Calculated properties

According to r2SCAN+rVV10, TlHgCl3 [Pnma, No. 62] has a C44 of 11.3 GPa, a C55 of 9.6 GPa and a C66 of 16.6 GPa.
According to DFT-r2SCAN, MgPd2Pt5 [I4/mmm, No. 139] has a C11 of 290 GPa, a C12 of 193 GPa, a C13 of 172 GPa, a C33 of 292 GPa, a C44 of 90.9 GPa and a C66 of 114 GPa.
According to r2SCAN+U, Ni3Sb4O6F6 [I-43m, No. 217] has a C11 of 144 GPa, a C12 of 54.3 GPa and a C44 of 32.1 GPa.
According to r2SCAN+rVV10, PdTeSe4 [C2/m, No. 12] has a C11 of 42.1 GPa, a C12 of 6.9 GPa, a C13 of 9.0 GPa, a C22 of 99.8 GPa, a C23 of 21.9 GPa and a C33 of 38.8 GPa.
At the DFT-r2SCAN level, Sc2Zr3Ru2 [C2/m, No. 12] shows a C46 of 3.5 GPa.
At the r2SCAN+rVV10 level, Y6Bi3Sb2Te [C2/m, No. 12] shows a C44 of 66.6 GPa, a C55 of 33.3 GPa, a C66 of 29.6 GPa, a C15 of 16.7 GPa, a C25 of -9.2 GPa and a C35 of -7.5 GPa.
According to DFT-r2SCAN, Mg2GaSbN4 [Pmn21, No. 31] has a C44 of 75.2 GPa, a C55 of 64.6 GPa and a C66 of 60.8 GPa.
At the DFT-r2SCAN level, Co2Pd3 [R-3m, No. 166] shows a C11 of 285 GPa, a C12 of 130 GPa, a C13 of 111 GPa, a C33 of 307 GPa, a C44 of 58.6 GPa and a C14 of -25.0 GPa.
At the DFT-r2SCAN level, Ti6PtSb [Pm-3, No. 200] shows a C11 of 254 GPa, a C12 of 86.7 GPa and a C44 of 66.9 GPa.
According to r2SCAN+U, FeSiF6 [P-1, No. 2] has a C11 of 69.9 GPa, a C12 of -8.6 GPa, a C13 of 27.0 GPa, a C22 of 67.3 GPa, a C23 of 34.8 GPa and a C33 of 99.4 GPa.
According to DFT-r2SCAN, CrPd6Sb [P4/mmm, No. 123] has a C11 of 211 GPa, a C12 of 142 GPa, a C13 of 143 GPa, a C33 of 210 GPa, a C44 of 76.1 GPa and a C66 of 65.3 GPa.
According to DFT-r2SCAN, IrPt6Cu [I4/mmm, No. 139] has a C11 of 356 GPa, a C12 of 240 GPa, a C13 of 219 GPa, a C33 of 350 GPa, a C44 of 90.6 GPa and a C66 of 141 GPa.
According to DFT-r2SCAN, Nb2PdS5 [C2/m, No. 12] has a C11 of 74.9 GPa, a C12 of 32.7 GPa, a C13 of 19.5 GPa, a C22 of 205 GPa, a C23 of 42.8 GPa and a C33 of 165 GPa.
According to r2SCAN+rVV10, C12H2AgCl2N4 [P2/c, No. 13] has a C11 of 47.2 GPa, a C12 of 15.5 GPa, a C13 of 27.7 GPa, a C22 of 29.9 GPa, a C23 of 12.2 GPa and a C33 of 76.4 GPa.
At the DFT-r2SCAN level, Cr3B4 [Immm, No. 71] shows a C11 of 552 GPa, a C12 of 126 GPa, a C13 of 88.0 GPa, a C22 of 275 GPa, a C23 of 96.8 GPa and a C33 of 584 GPa.
According to r2SCAN+U, orthorhombic SmCrO3 has a C11 of 289 GPa, a C12 of 121 GPa, a C13 of 167 GPa, a C22 of 363 GPa, a C23 of 129 GPa and a C33 of 322 GPa.
According to DFT-r2SCAN, Zr5Sb3As [P63/mcm] has a C11 of 211 GPa, a C12 of 86.8 GPa, a C13 of 82.7 GPa, a C33 of 154 GPa and a C44 of 58.7 GPa.
According to DFT-r2SCAN, Sc3Zn2In [P4/mmm, No. 123] has a C11 of 117 GPa, a C12 of 57.0 GPa, a C13 of 64.2 GPa, a C33 of 108 GPa, a C44 of 68.9 GPa and a C66 of 71.9 GPa.
At the DFT-r2SCAN level, Ti5Mo [P-1, No. 2] shows a C44 of 46.6 GPa, a C55 of 61.6 GPa, a C66 of 51.4 GPa, a C14 of 4.7 GPa, a C15 of -1.7 GPa and a C16 of -5.0 GPa.
At the DFT-r2SCAN level, MgVRh2 [P4/mmm] shows a C11 of 248 GPa, a C12 of 132 GPa, a C13 of 135 GPa, a C33 of 207 GPa, a C44 of 95.9 GPa and a C66 of 90.6 GPa.
At the DFT-r2SCAN level, NaYO2 [C2/c, No. 15] shows a C11 of 202 GPa, a C12 of 74.2 GPa, a C13 of 68.1 GPa, a C22 of 238 GPa, a C23 of 58.6 GPa and a C33 of 124 GPa.
According to DFT-r2SCAN, HfZrSi [Fmmm, No. 69] has a C44 of 87.8 GPa, a C55 of 125 GPa and a C66 of 122 GPa.
At the r2SCAN+U level, MnSiF6 [R-3] shows a C15 of -13.2 GPa.
At the DFT-r2SCAN level, LaIn2 [Imma, No. 74] shows a C11 of 106 GPa, a C12 of 39.6 GPa, a C13 of 45.3 GPa, a C22 of 95.3 GPa, a C23 of 35.3 GPa and a C33 of 80.6 GPa.
At the r2SCAN+U level, Y4MgV3O12 [P-1, No. 2] shows a C11 of 299 GPa, a C12 of 142 GPa, a C13 of 113 GPa, a C22 of 317 GPa, a C23 of 135 GPa and a C33 of 279 GPa.
At the r2SCAN+rVV10 level, C16H14Cl2N2O2 [P-1, No. 2] shows a C11 of 17.7 GPa, a C12 of 11.3 GPa, a C13 of 6.0 GPa, a C22 of 23.3 GPa, a C23 of 8.9 GPa and a C33 of 52.4 GPa.
At the r2SCAN+rVV10 level, MoO2Br2 [Cc, No. 9] shows a C46 of -3.1 GPa.
At the r2SCAN+rVV10 level, Ba5GaI5 [C2/m, No. 12] shows a C46 of 1.0 GPa.
According to DFT-r2SCAN, CrNiRuRh [Pmmm, No. 47] has a C44 of 157 GPa, a C55 of 155 GPa and a C66 of 145 GPa.
At the DFT-r2SCAN level, Sr2Mg3Al [R-3m, No. 166] shows a C11 of 62.1 GPa, a C12 of 18.2 GPa, a C13 of 15.1 GPa, a C33 of 63.4 GPa, a C44 of 21.2 GPa and a C14 of 4.7 GPa.
According to r2SCAN+rVV10, C6H8CuIN2 [P21/c, No. 14] has a C46 of 1.9 GPa.
At the DFT-r2SCAN level, RhPd4Pt4 [I4/mmm, No. 139] shows a C11 of 345 GPa, a C12 of 129 GPa, a C13 of 187 GPa, a C33 of 298 GPa, a C44 of 104 GPa and a C66 of 54.8 GPa.